Simulation summary

* Sn2La4Ca2CN (I4/mmm, no. 139): SCAN+rVV10 atomic volume 26 Å3/atom
* Al4In3P4As3 (R3m, no. 160): r2SCAN atomic volume 24 Å3/atom